Relaxed structures from a DFT study of Sn on Se's site in MgZnSe2 (P-4m2)

They can include metastable forms and reference structures, such as a clean host or a free molecule. Learned potentials proposed many of the starting structures, and made any amorphous part.

A periodic cell (Mg12Se23SnZn12, charge +4), relaxed in HSE06:
48
Lattice="-4.0806 -8.1612 -5.8158 4.0806 -8.1612 5.8158 -8.1612 4.0806 5.8158" pbc="T T T"
Zn -2.173 -10.187 -2.977
Zn -6.591 -6.121 -2.565
Se -2.199 -12.244 -1.62
Se -6.146 -8.184 -1.499
Se -6.079 -4.072 -1.478
Se -2.051 -8.251 -1.415
Se -2.028 -3.98 -1.394
Mg -4.139 -8.13 0.045
Mg -8.152 -8.184 0.061
Mg -8.012 -4.168 0.134
Mg -4.085 -4.128 0.103
Mg -0.085 -8.186 0.245
Mg -0.044 -4.052 0.24
Se -0.087 -10.386 1.532
Se -4.074 -10.188 1.509
Se -8.296 -2.016 1.541
Se -0.111 -1.856 1.532
Se -8.177 -6.181 1.643
Se -4.071 -6.153 1.608
Se -0.072 -6.119 1.61
Se -4.204 -2.06 1.571
Zn -6.115 -10.21 2.742
Zn 1.922 -10.219 2.847
Zn -6.083 -5.883 2.835
Zn -2.121 -10.2 2.942
Zn -2.164 -2.05 2.914
Zn -2.06 -6.116 3.035
Zn -5.994 -2.033 3.176
Zn -9.706 -2.035 3.543
Se 1.902 -8.171 4.216
Se -2.024 -8.192 4.329
Se -2.093 -4.048 4.313
Se -6.004 -12.135 4.385
Se -6.045 -8.285 4.386
Se -6.242 -4.092 4.448
Se -6.198 0.042 4.437
Mg -8.256 -7.312 5.086
Mg -4.09 -4.067 5.837
Mg -0.065 -4.027 5.809
Mg -0.014 -8.209 5.865
Mg -3.95 -8.04 5.895
Sn -6.78 -10.206 6.225
Se -0.026 -6.098 7.304
Se -4.109 -6.055 7.439
Se -4.11 -2.055 7.36
Zn -2.02 -6.348 8.609
Zn -6.145 -2.051 8.681
Mg -4.141 -4.922 10.908

A periodic cell (Mg12Se23SnZn12, charge +3, net moment 1 μB), relaxed in HSE06:
48
Lattice="-4.0806 -8.1612 -5.8158 4.0806 -8.1612 5.8158 -8.1612 4.0806 5.8158" pbc="T T T"
Zn -2.317 -10.226 -2.96
Zn -6.647 -6.219 -2.577
Se -2.037 -12.196 -1.492
Se -6.109 -8.242 -1.46
Se -1.973 -8.209 -1.506
Se -6.106 -4.169 -1.484
Se -2.044 -4.054 -1.458
Mg -4.079 -12.249 0.046
Mg -4.046 -8.233 0.014
Mg 0.007 -4.032 0.047
Mg -8.124 -8.275 0.115
Mg -8.122 -4.17 0.119
Mg -4.069 -4.147 0.057
Mg -0.047 -8.062 0.222
Sn 0.509 -13.24 0.823
Se -0.01 -10.551 1.408
Se -3.955 -6.209 1.535
Se -0.16 -1.913 1.484
Se -4.124 -10.232 1.565
Se -0.005 -6.03 1.619
Se -8.035 -2.109 1.565
Se -4.14 -2.143 1.599
Se -8.154 -6.227 1.694
Zn -5.937 -5.982 2.761
Zn -2.103 -10.326 2.894
Zn 2.062 -6.081 2.941
Zn -6.13 -10.323 2.962
Zn -1.992 -6.159 3.048
Zn -2.135 -2.123 2.96
Zn -9.92 -1.971 3.043
Zn -6.093 -2.107 3.064
Se 1.89 -8.186 4.217
Se -2.014 -8.288 4.261
Se -6.064 -12.318 4.39
Se -6.198 -4.233 4.447
Se -2.051 -4.117 4.368
Se -6.082 -0.056 4.409
Se -6.165 -8.315 4.505
Mg -8.149 -6.611 4.494
Mg -0.045 -8.296 5.87
Mg -3.966 -8.218 5.872
Mg -4.063 -4.165 5.904
Se -0.076 -6.189 7.307
Se -4.066 -6.203 7.391
Se -4.07 -2.134 7.423
Zn -6.116 -6.167 8.695
Zn -2.067 -6.217 8.791
Mg -4.19 -4.183 11.373

A periodic cell (Mg12Se23SnZn12, charge +2), relaxed in HSE06 with forces of up to 0.15 eV/Å left:
48
Lattice="-4.0806 -8.1612 -5.8158 4.0806 -8.1612 5.8158 -8.1612 4.0806 5.8158" pbc="T T T"
Zn -2.166 -10.099 -3.059
Zn -6.325 -5.78 -2.946
Se -6.112 -7.955 -1.584
Se -2.066 -4.137 -1.451
Se -1.995 -12.403 -1.343
Se -1.919 -8.348 -1.328
Se -6.214 -3.951 -1.346
Mg -4.144 -8.194 -0.01
Mg -4.124 -4.053 0.054
Mg -0.001 -4.004 0.086
Mg -8.212 -4.204 0.154
Mg 0.088 -8.215 0.353
Sn -0.642 -13.505 0.812
Se -0.012 -10.669 1.439
Se -4.081 -10.224 1.493
Se -3.91 -6.137 1.454
Se -0.078 -1.841 1.484
Se 0.062 -6.061 1.609
Se -8.132 -2.112 1.58
Se -4.107 -2.058 1.602
Se -8.115 -6.264 1.725
Zn -6.088 -10.292 2.897
Zn -2.087 -10.232 2.901
Zn -5.76 -6.253 2.918
Zn -1.976 -6.09 2.992
Zn -6.104 -2.147 3.011
Zn -2.091 -1.904 2.983
Zn -9.64 -2.15 3.398
Se -5.999 -12.35 4.257
Se -6.065 -8.252 4.298
Se 1.988 -8.296 4.264
Se -2.024 -8.188 4.257
Se -2.054 -4.008 4.287
Se -6.196 -4.268 4.391
Se -6.137 -0.101 4.394
Mg -8.086 -6.779 4.56
Mg -8.08 -12.114 5.57
Mg -4.039 -8.225 5.831
Mg -0.035 -8.233 5.831
Mg -4.066 -4.146 5.843
Mg -4.027 -0.055 5.821
Mg -0.089 -4.131 5.877
Se -4.097 -6.198 7.338
Se -0.173 -6.197 7.319
Se -4.047 -2.099 7.35
Zn -6.111 -6.266 8.663
Zn -2.116 -6.275 8.771
Zn -6.035 -2.145 8.759

A periodic cell (Mg12Se23SnZn12, charge +1, net moment 1 μB), relaxed in HSE06 with forces of up to 0.12 eV/Å left:
48
Lattice="-4.0806 -8.1612 -5.8158 4.0806 -8.1612 5.8158 -8.1612 4.0806 5.8158" pbc="T T T"
Zn -6.473 -6.084 -2.855
Se -2.229 -12.221 -1.756
Se -6.089 -8.124 -1.549
Se -6.16 -4.08 -1.452
Se -1.928 -8.179 -1.416
Se -1.905 -3.966 -1.283
Mg -8.104 -8.139 0.012
Mg -4.044 -8.14 -0.028
Mg -4.067 -4.063 0.037
Mg 0.073 -8.4 0.108
Mg -8.191 -4.044 0.101
Se -4.051 -10.217 1.447
Se -0.019 -6.223 1.447
Se -8.125 -6.116 1.545
Se -4.058 -6.125 1.495
Se 0.008 -1.78 1.51
Se 0.017 -10.715 1.563
Se -8.084 -2.012 1.609
Se -4.093 -2.028 1.553
Sn 0.057 -13.832 1.884
Zn -6.068 -10.218 2.831
Zn -2.09 -10.272 2.908
Zn -6.058 -6.084 2.889
Zn -2.026 -6.147 2.877
Zn -10.186 -5.984 2.862
Zn -2.043 -2.007 2.885
Zn -6.079 -2.039 3.005
Zn -9.974 -1.937 3.174
Se -6.005 -8.181 4.212
Se -2.053 -8.209 4.238
Se 1.912 -8.162 4.193
Se -2.035 -4.08 4.221
Se -6.093 -12.199 4.299
Se -6.109 -4.117 4.352
Se -6.09 0.022 4.368
Mg -8.25 -8.129 5.257
Mg -0.061 -8.196 5.812
Mg -4.031 -4.089 5.795
Mg -0.03 -4.092 5.765
Mg -4.043 -8.184 5.85
Mg -8.03 0.084 5.998
Se -4.105 -6.118 7.334
Se -0.181 -6.121 7.279
Se -4.047 -2.047 7.305
Zn -6.142 -2.077 8.587
Zn -6.074 -6.21 8.766
Zn -2.13 -6.132 8.78
Mg -4.173 -4.034 11.377

A periodic cell (Mg12Se23SnZn12), relaxed in HSE06:
48
Lattice="-4.0806 -8.1612 -5.8158 4.0806 -8.1612 5.8158 -8.1612 4.0806 5.8158" pbc="T T T"
Zn -2.064 -10.049 -2.916
Zn -6.305 -6.074 -2.769
Se -2.18 -12.215 -1.711
Se -6.179 -8.158 -1.411
Se -1.94 -8.169 -1.377
Se -6.235 -4.02 -1.37
Se -1.963 -3.978 -1.336
Mg -4.071 -8.128 -0.004
Mg -4.108 -4.034 0.023
Mg 0.068 -8.39 0.132
Mg -8.186 -8.134 0.098
Mg -8.256 -3.994 0.131
Mg 0.05 -3.876 0.165
Se -4.028 -10.218 1.449
Se -0.043 -6.142 1.413
Se -0.014 -10.673 1.491
Se -4.066 -6.089 1.506
Se -0.009 -1.623 1.498
Se -8.163 -6.073 1.577
Se -8.062 -1.971 1.634
Se -4.072 -2.014 1.579
Sn 0.012 -14.149 1.832
Zn -6.041 -10.209 2.828
Zn 1.955 -6.14 2.794
Zn -2.057 -10.287 2.914
Zn -6.076 -6.057 2.895
Zn -2.022 -6.124 2.88
Zn -2.025 -1.95 2.927
Zn -6.063 -2.013 3.027
Zn -10.016 -1.969 3.119
Se 1.886 -8.191 4.145
Se -6.074 -12.221 4.236
Se -5.997 -8.158 4.186
Se -2.023 -8.191 4.234
Se -2.005 -4.059 4.236
Se -6.098 -4.095 4.37
Se -6.131 0.05 4.392
Mg -8.189 -8.384 5.346
Mg -4.035 -8.184 5.82
Mg -0.034 -8.172 5.833
Mg -4.012 -4.073 5.805
Mg 0.001 -4.123 5.802
Se -4.104 -6.124 7.314
Se -0.095 -6.134 7.343
Se -4.074 -2.057 7.361
Zn -6.133 -6.234 8.691
Zn -2.098 -6.145 8.732
Mg -4.159 -3.816 11.274

A periodic cell (Mg12Se23SnZn12, charge -1, net moment 1 μB), relaxed in HSE06:
48
Lattice="-4.0806 -8.1612 -5.8158 4.0806 -8.1612 5.8158 -8.1612 4.0806 5.8158" pbc="T T T"
Zn -2.056 -10.099 -2.907
Zn -6.194 -6.089 -2.833
Zn -1.971 -6.076 -2.81
Se -2.118 -12.2 -1.62
Se -6.181 -8.185 -1.425
Se -1.954 -8.167 -1.414
Se -6.229 -4.011 -1.415
Se -1.983 -4.002 -1.41
Mg -4.054 -12.275 0.023
Mg -4.071 -8.143 -0.027
Mg -4.105 -4.043 -0.032
Mg -8.186 -8.147 0.078
Mg -8.25 -3.988 0.096
Mg 0.027 -3.997 0.087
Se -0.035 -10.324 1.485
Se -4.066 -10.197 1.484
Se -8.158 -6.075 1.546
Se -4.053 -6.089 1.482
Se -0.018 -6.114 1.495
Se -4.029 -2.033 1.537
Se 0.006 -1.893 1.505
Sn 0.005 -14.266 1.636
Se -8.067 -1.985 1.621
Zn 1.981 -10.256 2.882
Zn -6.09 -10.206 2.88
Zn -2.052 -10.225 2.916
Zn -6.075 -6.07 2.875
Zn -2.04 -6.116 2.911
Zn 2.004 -6.12 2.895
Zn -2.004 -1.996 2.935
Zn -6.032 -2.013 2.953
Se -6.097 -12.255 4.243
Se 1.926 -8.186 4.211
Se -6.048 -8.131 4.214
Se -2.045 -8.159 4.29
Se -6.077 -4.072 4.326
Se -2.005 -4.072 4.293
Se -6.121 0.023 4.352
Mg -8.174 -8.202 5.583
Mg -4.081 -8.186 5.834
Mg -0.017 -8.15 5.843
Mg -4.032 -4.077 5.823
Mg -8.095 -4.138 5.885
Se -4.134 -6.124 7.322
Se -0.082 -6.132 7.362
Se -4.091 -2.053 7.364
Zn -2.1 -6.147 8.707
Mg -4.137 -4.012 11.421

A periodic cell (Mg12Se23SnZn12, charge -2), relaxed in HSE06:
48
Lattice="-4.0806 -8.1612 -5.8158 4.0806 -8.1612 5.8158 -8.1612 4.0806 5.8158" pbc="T T T"
Zn -6.058 -6.099 -2.954
Zn -2.056 -10.134 -2.913
Zn -2.079 -6.107 -2.931
Se -2.072 -12.187 -1.587
Se -1.964 -8.181 -1.453
Se -1.983 -4.039 -1.458
Se -6.159 -8.199 -1.447
Se -6.219 -4.027 -1.438
Mg -4.09 -4.058 -0.074
Mg -4.022 -12.279 0.035
Mg -8.168 -8.162 0.047
Mg -4.059 -8.174 -0.039
Mg -8.261 -4.004 0.049
Sn 0.026 -14.279 1.396
Se -4.094 -10.203 1.519
Se -0.052 -10.128 1.52
Se -8.16 -6.086 1.517
Se -4.03 -6.099 1.461
Se -4.003 -2.054 1.518
Se 0.01 -2.115 1.529
Se 0.021 -6.128 1.551
Se -8.061 -2.013 1.593
Zn -6.066 -6.089 2.832
Zn 1.961 -10.26 2.887
Zn -6.135 -10.22 2.923
Zn -2.066 -10.216 2.937
Zn -2.034 -6.13 2.919
Zn -6.021 -2.031 2.895
Zn -1.99 -2.027 2.946
Zn 2.048 -6.128 2.974
Se -6.129 -12.307 4.222
Se 1.983 -8.222 4.232
Se -6.089 -8.106 4.196
Se -2.065 -8.154 4.321
Se -6.069 -4.08 4.287
Se -2.01 -4.097 4.321
Se -6.104 -0.01 4.312
Mg -8.163 -8.053 5.738
Mg -4.137 -8.206 5.827
Mg 0.017 -8.158 5.825
Mg -8.104 -4.056 5.832
Mg -4.052 -4.097 5.829
Mg -8.136 -0.031 5.843
Mg -8.196 3.972 5.751
Se -0.072 -6.151 7.345
Se -4.15 -6.146 7.318
Se -4.104 -2.061 7.356
Zn -2.088 -6.163 8.67

A periodic cell (Mg12Se23SnZn12, net moment 2 μB), relaxed in HSE06:
48
Lattice="-4.0806 -8.1612 -5.8158 4.0806 -8.1612 5.8158 -8.1612 4.0806 5.8158" pbc="T T T"
Zn -6.345 -6.091 -2.977
Se -2.1 -12.217 -1.553
Se -1.957 -8.159 -1.456
Se -6.134 -8.134 -1.522
Se -6.173 -4.067 -1.509
Se -1.981 -4.058 -1.456
Mg -8.139 -8.144 0.027
Mg -4.066 -8.133 -0.035
Mg -8.177 -4.051 0.046
Mg -4.087 -4.078 -0.036
Mg 0.04 -4.057 0.06
Se -4.108 -10.171 1.499
Se -8.136 -6.102 1.539
Se -4.069 -6.104 1.495
Se -0.007 -6.112 1.539
Se -7.985 -2.017 1.541
Se -4.017 -2.045 1.503
Se -0.042 -10.214 1.567
Se 0.032 -2.001 1.555
Sn 0.037 -14.259 1.689
Zn -6.132 -10.186 2.9
Zn -2.108 -10.194 2.932
Zn 1.994 -10.228 2.938
Zn -10.165 -6.064 2.924
Zn -6.08 -6.091 2.902
Zn -2.053 -6.106 2.913
Zn 2.031 -6.109 2.907
Zn -9.978 -2.03 2.929
Zn -5.994 -2.028 2.949
Zn -2.019 -2.013 2.923
Se -6.109 -12.225 4.292
Se 1.964 -8.155 4.274
Se -6.096 -8.141 4.28
Se -2.079 -8.144 4.296
Se -6.09 -4.074 4.322
Se -2.046 -4.062 4.29
Se -6.101 0.013 4.335
Mg -8.194 -7.997 5.672
Mg -0.048 -8.162 5.822
Mg -4.091 -8.15 5.85
Mg -4.059 -4.071 5.834
Mg -0.025 -4.06 5.823
Mg -8.103 -4.088 5.878
Se -0.189 -6.111 7.3
Se -4.092 -2.03 7.348
Se -4.154 -6.104 7.353
Zn -2.145 -6.126 8.754
Mg -4.124 -4.204 11.497

A periodic cell (Mg12Se23SnZn12, charge +2, net moment 2 μB), relaxed in HSE06 with forces of up to 0.10 eV/Å left:
48
Lattice="-4.0806 -8.1612 -5.8158 4.0806 -8.1612 5.8158 -8.1612 4.0806 5.8158" pbc="T T T"
Zn -6.325 -6.079 -2.922
Se -6.107 -8.101 -1.535
Se -6.14 -4.073 -1.526
Se -2.058 -4.126 -1.523
Se -1.924 -8.299 -1.385
Se -1.883 -12.423 -1.237
Mg -4.101 -8.208 0.015
Mg -8.151 -4.219 0.034
Mg -4.11 -4.095 -0.008
Mg -0.005 -4 0.027
Mg 0.081 -7.982 0.306
Sn -0.359 -13.536 0.839
Se -4.123 -10.226 1.529
Se -0.042 -10.237 1.468
Se -3.935 -6.139 1.465
Se -8.095 -2.14 1.503
Se -4.088 -2.102 1.561
Se -0.05 -1.949 1.562
Se -8.103 -6.242 1.653
Se 0.054 -5.927 1.678
Zn -10.253 -6.048 2.775
Zn -6.145 -10.291 2.921
Zn -2.096 -10.193 2.887
Zn -5.846 -6.25 2.871
Zn -2.006 -6.113 3.011
Zn -6.087 -2.15 2.965
Zn -2.098 -2.027 2.985
Zn -9.653 -2.126 3.283
Se -6.102 -12.321 4.331
Se 1.946 -8.297 4.257
Se -6.115 -8.23 4.309
Se -2.067 -8.193 4.301
Se -2.055 -4.059 4.347
Se -6.129 -0.099 4.347
Se -6.201 -4.245 4.366
Mg -8.066 -6.677 4.756
Mg -4.088 -8.202 5.84
Mg -0.049 -8.241 5.833
Mg -4.067 -0.082 5.836
Mg -4.098 -4.154 5.856
Mg -0.033 -4.112 5.878
Se -0.136 -6.188 7.316
Se -4.086 -6.191 7.355
Se -4.088 -2.109 7.361
Zn -6.146 -6.208 8.622
Zn -2.096 -6.218 8.785
Zn -6.044 -2.121 8.809
Mg -4.151 -4.119 11.487

A periodic cell (Mg12Se23SnZn12, charge +4), relaxed in DD-RSH-CAM with forces of up to 0.24 eV/Å left:
48
Lattice="-4.0806 -8.1612 -5.8158 4.0806 -8.1612 5.8158 -8.1612 4.0806 5.8158" pbc="T T T"
Zn -2.177 -10.186 -2.98
Zn -6.572 -6.122 -2.579
Se -2.196 -12.244 -1.608
Se -6.149 -8.185 -1.479
Se -6.079 -4.072 -1.46
Se -2.05 -8.259 -1.4
Se -2.029 -3.971 -1.378
Mg -4.137 -8.13 0.042
Mg -8.157 -8.184 0.066
Mg -8.01 -4.168 0.14
Mg -4.084 -4.125 0.104
Mg -0.084 -8.188 0.243
Mg -0.043 -4.049 0.236
Se -0.092 -10.386 1.515
Se -4.068 -10.187 1.487
Se -8.308 -2.016 1.522
Se -0.116 -1.858 1.517
Se -8.174 -6.182 1.636
Se -4.069 -6.154 1.588
Se -0.074 -6.117 1.59
Se -4.213 -2.06 1.558
Zn -6.109 -10.21 2.735
Zn 1.917 -10.22 2.843
Zn -6.076 -5.897 2.845
Zn -2.122 -10.2 2.943
Zn -2.17 -2.048 2.914
Zn -2.061 -6.115 3.033
Zn -6.017 -2.034 3.168
Zn -9.701 -2.034 3.55
Se 1.904 -8.172 4.231
Se -2.023 -8.191 4.346
Se -2.093 -4.047 4.331
Se -6.009 -12.129 4.406
Se -6.051 -8.291 4.404
Se -6.198 0.047 4.45
Se -6.245 -4.098 4.464
Mg -8.258 -7.315 5.086
Mg -4.093 -4.069 5.838
Mg -0.063 -4.03 5.807
Mg -0.012 -8.211 5.867
Mg -3.95 -8.039 5.898
Sn -6.754 -10.204 6.214
Se -0.019 -6.099 7.286
Se -4.11 -2.056 7.344
Se -4.108 -6.054 7.429
Zn -2.014 -6.333 8.615
Zn -6.148 -2.052 8.677
Mg -4.143 -4.918 10.91

A periodic cell (Mg12Se23SnZn12, charge +3, net moment 1 μB), relaxed in DD-RSH-CAM:
48
Lattice="-4.0806 -8.1612 -5.8158 4.0806 -8.1612 5.8158 -8.1612 4.0806 5.8158" pbc="T T T"
Zn -2.328 -10.225 -2.975
Zn -6.628 -6.221 -2.587
Se -2.035 -12.186 -1.481
Se -1.967 -8.226 -1.487
Se -6.107 -4.171 -1.462
Se -6.109 -8.244 -1.44
Se -2.043 -4.057 -1.446
Mg -4.077 -12.249 0.044
Mg -4.043 -8.238 0.012
Mg 0.006 -4.031 0.044
Mg -8.125 -8.272 0.122
Mg -8.123 -4.174 0.128
Mg -4.065 -4.142 0.054
Mg -0.043 -8.064 0.226
Sn 0.496 -13.228 0.807
Se -0.013 -10.551 1.395
Se -3.941 -6.207 1.508
Se -0.173 -1.912 1.462
Se -4.12 -10.233 1.551
Se -0.002 -6.029 1.603
Se -8.043 -2.109 1.552
Se -4.147 -2.143 1.586
Se -8.153 -6.23 1.699
Zn -5.919 -5.99 2.756
Zn -2.102 -10.33 2.901
Zn 2.063 -6.076 2.944
Zn -6.128 -10.321 2.959
Zn -1.99 -6.158 3.047
Zn -2.141 -2.122 2.962
Zn -6.099 -2.109 3.068
Zn -9.923 -1.984 3.054
Se 1.887 -8.184 4.23
Se -2.017 -8.288 4.276
Se -6.063 -12.313 4.408
Se -2.052 -4.117 4.383
Se -6.079 -0.051 4.424
Se -6.169 -8.301 4.508
Mg -8.153 -6.603 4.497
Se -6.202 -4.245 4.458
Mg -0.048 -8.296 5.87
Mg -3.969 -8.219 5.872
Mg -4.066 -4.167 5.903
Se -0.066 -6.188 7.29
Se -4.067 -6.204 7.376
Se -4.071 -2.137 7.408
Zn -6.117 -6.169 8.696
Zn -2.063 -6.212 8.787
Mg -4.192 -4.18 11.37

A periodic cell (Mg12Se23SnZn12, charge +2), relaxed in DD-RSH-CAM with forces of up to 0.20 eV/Å left:
48
Lattice="-4.0806 -8.1612 -5.8158 4.0806 -8.1612 5.8158 -8.1612 4.0806 5.8158" pbc="T T T"
Zn -2.181 -10.107 -3.063
Zn -6.336 -5.783 -2.927
Se -6.113 -7.958 -1.562
Se -2.065 -4.135 -1.437
Se -1.991 -12.391 -1.335
Se -1.913 -8.365 -1.317
Se -6.212 -3.948 -1.323
Mg -8.11 -8.208 0.014
Mg -4.136 -8.197 -0.014
Mg -4.12 -4.051 0.054
Mg -0.002 -4.004 0.086
Mg -8.208 -4.209 0.163
Mg 0.086 -8.217 0.355
Sn -0.637 -13.496 0.795
Se -0.008 -10.665 1.424
Se -3.897 -6.138 1.428
Se -4.082 -10.223 1.479
Se -0.089 -1.84 1.459
Se 0.061 -6.062 1.592
Se -8.141 -2.112 1.567
Se -4.107 -2.058 1.588
Se -8.113 -6.264 1.735
Zn -6.088 -10.29 2.902
Zn -2.086 -10.237 2.9
Zn -5.748 -6.248 2.906
Zn -1.976 -6.09 2.993
Zn -6.107 -2.151 3.009
Zn -2.091 -1.905 2.982
Zn -9.652 -2.156 3.395
Se -5.991 -12.352 4.274
Se 1.989 -8.29 4.278
Se -6.068 -8.241 4.308
Se -2.028 -8.192 4.27
Se -2.056 -4.008 4.302
Se -6.204 -4.274 4.404
Se -6.136 -0.104 4.41
Mg -8.082 -6.776 4.567
Mg -8.077 -12.113 5.567
Mg -4.042 -8.227 5.83
Mg -0.037 -8.237 5.828
Mg -4.07 -4.146 5.841
Mg -0.087 -4.129 5.874
Se -4.097 -6.197 7.321
Se -0.169 -6.199 7.298
Se -4.046 -2.098 7.332
Zn -6.11 -6.264 8.666
Zn -2.112 -6.276 8.769
Zn -6.034 -2.139 8.757

A periodic cell (Mg12Se23SnZn12, charge +1, net moment 1 μB), relaxed in DD-RSH-CAM with forces of up to 0.15 eV/Å left:
48
Lattice="-4.0806 -8.1612 -5.8158 4.0806 -8.1612 5.8158 -8.1612 4.0806 5.8158" pbc="T T T"
Zn -6.496 -6.087 -2.841
Se -2.234 -12.221 -1.749
Se -6.089 -8.129 -1.532
Se -1.927 -8.19 -1.394
Se -6.154 -4.079 -1.439
Se -1.907 -3.959 -1.263
Mg -8.103 -8.14 0.014
Mg -4.044 -8.141 -0.026
Mg -4.068 -4.063 0.038
Mg 0.074 -8.401 0.111
Mg -8.187 -4.047 0.098
Se -4.047 -10.217 1.43
Se -0.02 -6.224 1.432
Se 0.015 -10.72 1.543
Se -8.125 -6.117 1.531
Se -4.057 -6.125 1.479
Se -4.095 -2.028 1.539
Se 0.006 -1.78 1.493
Se -8.081 -2.013 1.587
Sn 0.069 -13.813 1.876
Zn -6.065 -10.218 2.829
Zn -2.089 -10.272 2.906
Zn -6.056 -6.083 2.887
Zn -2.026 -6.147 2.877
Zn -10.189 -5.983 2.858
Zn -2.044 -2.009 2.885
Zn -6.08 -2.04 3.008
Zn -9.944 -1.939 3.202
Se -6.005 -8.181 4.224
Se 1.909 -8.162 4.205
Se -2.037 -4.08 4.235
Se -6.094 -12.196 4.316
Se -2.054 -8.208 4.252
Se -6.11 -4.12 4.369
Se -6.089 0.023 4.384
Mg -8.253 -8.121 5.243
Mg -4.041 -8.182 5.848
Mg -0.063 -8.198 5.81
Mg -4.031 -4.089 5.795
Mg -0.033 -4.091 5.763
Mg -8.031 0.082 5.999
Se -4.106 -6.117 7.318
Se -0.187 -6.122 7.257
Se -4.046 -2.047 7.292
Zn -6.143 -2.079 8.585
Zn -6.078 -6.212 8.762
Zn -2.131 -6.131 8.78
Mg -4.177 -4.035 11.374

A periodic cell (Mg12Se23SnZn12), relaxed in DD-RSH-CAM:
48
Lattice="-4.0806 -8.1612 -5.8158 4.0806 -8.1612 5.8158 -8.1612 4.0806 5.8158" pbc="T T T"
Zn -2.068 -10.048 -2.917
Zn -6.332 -6.074 -2.754
Se -2.181 -12.216 -1.703
Se -6.179 -8.162 -1.393
Se -1.941 -8.175 -1.359
Se -6.232 -4.016 -1.354
Se -1.965 -3.972 -1.317
Mg -4.071 -8.127 -0.002
Mg -4.109 -4.034 0.025
Mg 0.068 -8.39 0.134
Mg -8.185 -8.135 0.1
Mg -8.254 -3.996 0.13
Mg 0.049 -3.876 0.167
Se -4.024 -10.218 1.432
Se -0.045 -6.143 1.398
Se -0.014 -10.677 1.472
Se -4.065 -6.089 1.492
Se -0.011 -1.619 1.479
Se -8.166 -6.074 1.564
Se -8.052 -1.97 1.612
Se -4.073 -2.014 1.565
Sn 0.013 -14.145 1.832
Zn -6.037 -10.209 2.824
Zn 1.952 -6.141 2.791
Zn -2.054 -10.287 2.912
Zn -6.076 -6.055 2.892
Zn -2.022 -6.124 2.88
Zn -2.025 -1.95 2.926
Zn -6.061 -2.014 3.031
Zn -9.989 -1.969 3.137
Se -6.072 -12.22 4.248
Se -5.995 -8.158 4.195
Se -2.023 -8.191 4.248
Se 1.884 -8.192 4.155
Se -2.007 -4.059 4.25
Se -6.099 -4.097 4.387
Se -6.13 0.05 4.41
Mg -8.188 -8.38 5.337
Mg -4.034 -8.182 5.817
Mg -0.035 -8.175 5.83
Mg -4.012 -4.072 5.806
Mg 0.001 -4.121 5.799
Se -4.104 -6.123 7.298
Se -0.105 -6.135 7.32
Se -4.074 -2.058 7.351
Zn -6.134 -6.236 8.688
Zn -2.1 -6.146 8.733
Mg -4.16 -3.818 11.268

A periodic cell (Mg12Se23SnZn12, charge -1, net moment 1 μB), relaxed in DD-RSH-CAM:
48
Lattice="-4.0806 -8.1612 -5.8158 4.0806 -8.1612 5.8158 -8.1612 4.0806 5.8158" pbc="T T T"
Zn -2.063 -10.095 -2.91
Zn -6.216 -6.09 -2.817
Se -2.118 -12.195 -1.611
Se -6.18 -8.191 -1.403
Se -1.954 -8.173 -1.4
Se -6.222 -4.005 -1.397
Se -1.982 -3.999 -1.394
Mg -4.057 -12.269 0.02
Mg -4.067 -8.143 -0.024
Mg -4.1 -4.045 -0.028
Mg -8.187 -8.146 0.081
Mg -8.246 -3.996 0.092
Mg 0.029 -4.005 0.088
Se -0.031 -10.313 1.465
Se -4.065 -10.197 1.477
Se -8.163 -6.076 1.538
Se -4.055 -6.09 1.473
Se -0.013 -6.115 1.49
Se -4.034 -2.03 1.529
Se 0.004 -1.902 1.485
Sn 0.003 -14.257 1.635
Se -8.057 -1.985 1.596
Zn 1.981 -10.267 2.876
Zn -6.091 -10.204 2.882
Zn -2.048 -10.227 2.913
Zn -6.078 -6.067 2.873
Zn -2.04 -6.116 2.909
Zn 2.003 -6.12 2.899
Zn -2.002 -1.992 2.932
Zn -10.114 -1.996 3.018
Zn -6.035 -2.015 2.957
Se -6.093 -12.255 4.25
Se 1.928 -8.195 4.213
Se -6.048 -8.127 4.221
Se -2.047 -8.16 4.3
Se -6.078 -4.075 4.338
Se -2.011 -4.072 4.303
Se -6.119 0.02 4.367
Mg -8.172 -8.196 5.579
Mg -4.082 -8.181 5.83
Mg -0.016 -8.154 5.837
Mg -4.035 -4.076 5.823
Mg -8.096 -4.131 5.885
Se -4.128 -6.122 7.311
Se -0.095 -6.132 7.337
Se -4.093 -2.053 7.354
Zn -2.099 -6.149 8.713
Mg -4.136 -4.018 11.414

A periodic cell (Mg12Se23SnZn12, charge -2), relaxed in DD-RSH-CAM:
48
Lattice="-4.0806 -8.1612 -5.8158 4.0806 -8.1612 5.8158 -8.1612 4.0806 5.8158" pbc="T T T"
Zn -2.059 -10.126 -2.918
Zn -6.069 -6.099 -2.942
Zn -2.07 -6.108 -2.922
Se -2.078 -12.178 -1.579
Se -6.162 -8.2 -1.429
Se -1.962 -8.18 -1.434
Se -6.22 -4.026 -1.419
Se -1.98 -4.041 -1.44
Mg -4.089 -4.06 -0.074
Mg -4.022 -12.277 0.035
Mg -8.17 -8.161 0.05
Mg -4.059 -8.173 -0.039
Mg -8.264 -4.006 0.05
Sn 0.025 -14.279 1.392
Se -4.029 -6.099 1.446
Se -4.097 -10.202 1.506
Se -0.053 -10.125 1.501
Se -8.161 -6.086 1.504
Se 0.024 -6.128 1.542
Se -4.002 -2.055 1.502
Se 0.008 -2.119 1.511
Se -8.057 -2.013 1.577
Zn -6.065 -6.083 2.829
Zn 1.96 -10.268 2.882
Zn -6.138 -10.219 2.927
Zn -2.065 -10.218 2.934
Zn -2.033 -6.13 2.919
Zn -6.019 -2.032 2.897
Zn -1.989 -2.025 2.945
Zn 2.052 -6.128 2.979
Se -6.125 -12.312 4.232
Se 1.978 -8.231 4.239
Se -6.085 -8.099 4.205
Se -2.065 -8.156 4.334
Se -6.068 -4.079 4.302
Se -2.009 -4.096 4.334
Se -6.104 -0.013 4.328
Mg -8.163 -8.048 5.731
Mg -8.197 3.967 5.745
Mg -4.137 -8.205 5.826
Mg 0.017 -8.159 5.823
Mg -8.102 -4.051 5.833
Mg -4.051 -4.096 5.828
Mg -8.133 -0.035 5.845
Se -0.076 -6.151 7.328
Se -4.149 -6.145 7.302
Se -4.104 -2.061 7.341
Zn -2.089 -6.168 8.671
